Crystal  Space group  Method  Lattice thermal conductivity along a at 300 K by the Boltzmann equation in r2SCAN [W/(m K)]  Lattice thermal conductivity along b at 300 K by the Boltzmann equation in r2SCAN [W/(m K)]  Lattice thermal conductivity along c at 300 K by the Boltzmann equation in r2SCAN [W/(m K)]  Free path beyond which half of the heat is carried at 300 K by the Boltzmann equation in r2SCAN [nm]  Mean lattice thermal conductivity with one isotope of each element at 300 K by the Boltzmann equation in r2SCAN [W/(m K)]  Share of the heat-carrying phonons' scattering that is by four-phonon collisions at 300 K by the Boltzmann equation in r2SCAN [%]
cubic Hf3N4  -  r2SCAN  6.76  6.76  6.76  11.9  7.26  5.0
MgAl2S4  P-3m1  r2SCAN+rVV10  26.62  26.62  3.08  58.1  19.01  5.5
orthorhombic O6RaSb2  Cmcm, #63  r2SCAN  9.14  4.26  4.53  27.9  5.99  6.3
Mg2GeO4  Fd-3m  r2SCAN+rVV10  37.02  37.02  37.02  125.7  38.78  2.4
tetragonal Cs2Cu2Se4Ti  P4_2/mcm, #132  r2SCAN  1.62  1.62  1.02  17.1  1.44  15.0
half-Heusler AlLiSi  -  r2SCAN  21.00  21.00  21.00  37.5  21.60  5.2
monoclinic BRb3S3  P2_1/c, #14  r2SCAN  0.38  0.55  0.44  10.0  0.46  14.2
Cu2HgSiSeS3  Cm  r2SCAN  1.57  1.45  1.09  41.4  1.30  26.7